Simulation summary

Compound; Space group; System; Functional; Remark; Result; lab value
Pd₄In₃; R3̄, rhombohedral; tin-for-indium substitution (Sn_In), substitution level 1/12; GGA-PBEsol; -; substitution energy -0.05 eV; -
Fe6Ga; R-3m; (0001) surface, 11.4 Å film; r²SCAN; -; vacuum work function 3.73 eV; -
ScRh₆As₄; P6̄m2, hexagonal; -; optB88-vdW; -; DOS near E_F (about ±0.4 eV) 0.548 states/eV per atom; -
WMoSTeSe₂; Cm, monoclinic; -; vdW-DF-C09; -; hole eff. mass (directional harmonic avg.) 1.337 m₀; -
Ca2ZrO4; Pbam; (100) surface, 11.4 Å film; GGA-PBEsol; -; specific surface energy 1.38 J m⁻²; -
SrZnBiH; P3m1, trigonal; (112̄0)-oriented surface, 13.5-Å-thick slab; HSE; -; computed energy band gap 1.75 eV; -
ZrNb₄VIr₂; P4̄m2, tetragonal; -; PET-MAD-S 1.6 (machine-learned potential); -; K_0 175 GPa; -
CaFeGaO₄; Cmcm, orthorhombic; -; r²SCAN; -; maximum local spin moment 3.830 μB; -
AgF₂H; R3̄m, rhombohedral; neutral fluorine vacancy (V_F), 32-atom supercell, referenced to the pure elements; SevenNet-0 (machine-learned potential); -; energy of formation 3.41 eV; -
Nb₆RhAu; Pm3̄, cubic; neutral gold vacancy (V_Au), supercell of 32 atoms; HSE; -; DOS near E_F (about ±0.4 eV) 0.728 states/eV per atom; -
La5Ga2; Ibam; (110) surface, 14.0 Å film; GGA-PBEsol; -; specific surface energy 0.91 J m⁻²; -
Ba₅Sr₄Ca₄; P1̄, triclinic; magnesium-for-strontium substitution (Mg_Sr), substitution level 1/8; vdW-DF2; -; DOS near E_F (about ±0.4 eV) 1.243 states/eV per atom; -
YAuCuIn; -; (110)-cut slab, with a thickness of about 10 Å; GGA-PBEsol; -; "unit-cell parameter a 4.760 Å; cell parameter along the b axis 6.731 Å; avg. NN distance r_NN 2.848 Å; vertical distance between the top and bottom atoms 7.432 Å"; -
ScGa₃Al₂N₆; P2, monoclinic; -; GGA-PBEsol; doubtful: it relaxed to a cell whose proportions differ from the given one's by over 8%; "strong-absorption onset (α = 10 μm⁻¹) 3.778 eV; 589 nm reflectivity 19.22 %; index of refraction at 589 nm 2.562; extinction coefficient at 589 nm 0.000; index of refraction at 193 nm 2.348; extinction coefficient at 193 nm 1.875"; -
Y2Sc3; I4/mmm; (110) surface, 4.8 Å film; GGA-PBEsol; -; DOS near E_F (about ±0.2 eV) 3.038 states/eV per atom; -
Hf₃Ti₂W₃C₄; P3m1, trigonal; neutral titanium-on-hafnium antisite defect (Ti_Hf) (site 3 of 3), supercell of 48 atoms; r²SCAN; -; average outward breathing displacement of the defect's nearest neighbours -0.050 Å; -
Ta₅Al₃; Fmmm, orthorhombic; scandium-for-tantalum substitution (Sc_Ta) (14-fold site), substitution level 1/20; HSE; -; DOS near E_F (about ±0.4 eV) 0.383 states/eV per atom; -
BaMgAsH; P4/nmm; (100) surface, 11.0 Å film; PET-OMat-S (machine-learned potential); -; specific surface energy 0.68 J m⁻²; -
NbCoGe; Pnma, orthorhombic; (001)-oriented surface, 7.1-Å-thick slab; r²SCAN; -; specific surface energy 2.83 J m⁻²; -
Mg₃Ga; Cmcm, orthorhombic; -; GGA-PBEsol; -; cell volume per atom 20.4 Å3/atom; -
CaPuO₄; R3̄m, rhombohedral; -; HSE; -; maximum local spin moment 2.369 μB; -
SnSeTe; C2/m, monoclinic; -; r²SCAN; -; DOS near E_F (about ±0.2 eV) 0.363 states/eV per atom; -
InGa₃P₂As₂; R3m, rhombohedral; neutral arsenic self-interstitial (Asᵢ), 48-atom supercell, referenced to the pure elements; r2SCAN+D4; doubtful: it includes the strain energy of another functional's geometry; energy of formation 3.35 eV; -
PdNi; -; (112̄0)-cut slab, with a thickness of about 8 Å; GGA-PBEsol; -; "DOS near E_F (about ±0.2 eV) 1.663 states/eV per atom; spin polarization P close to the Fermi level -67.73 %; maximum local spin moment 0.889 μB"; -
Hf6VSb2; P31m; neutral C interstitial, 27-atom cell, from the pure elements; HSE; doubtful: it includes the strain energy of another functional's geometry; energy of formation -0.99 eV; -
Si; C2/m, monoclinic; aluminum at a substitutional site (Al_Si) (site 1 of 4), with 6.25% aluminum; MVS; -; "computed maximum bandgap in the neighbourhood of the Fermi energy 0.647 eV; computed occupied-unoccupied gap 0.000 eV"; undoped Si (phase not stated): band gap = 1.17 eV (minimum gap)
Mg₂Pd₃Sn₂; R3m, rhombohedral; (112̄0)-oriented surface, 11.2-Å-thick slab; optPBE-vdW; doubtful: it includes the strain energy of another functional's geometry; specific surface energy 0.96 J m⁻²; -
Hg₄Zn₂Se₃Te₃; P3m1, trigonal; gallium-for-zinc substitution (Ga_Zn) (next to 4 Se), substitution level 1/6; MACE-MPA-0 (machine-learned potential); -; substitution energy 0.44 eV; -
Ge3O4; Pbam; (010) surface, 8.4 Å film; HSE; -; computed energy band gap 2.82 eV; -
MgZnGa4O8; R3m; neutral O vacancy (next to 3 Ga and 1 Mg), 28-atom cell; HSE; -; "average outward breathing displacement of the defect's nearest neighbours -0.008 Å; displacement d_max of the most displaced host atom 0.243 Å"; -
Ca₂AuAg; Fm3̄m, cubic; neutral gold vacancy (V_Au), 32-atom supercell, referenced to the pure elements; r²SCAN; -; energy of formation 1.85 eV; -
Sr2CoWO6; I4/m; (100) surface, 11.0 Å film; MACE-MPA-0 (machine-learned potential); not the ground state; specific surface energy 1.01 J m⁻²; -